We ran GGA-PBEsol on the (100) facet of AuCu$_{2}$In$_{4}$ (C2/m) (d$_{slab}$ = 7.1 Å) and found that its density of states within about 0.2 eV of the Fermi level is 0.346 states/eV per atom.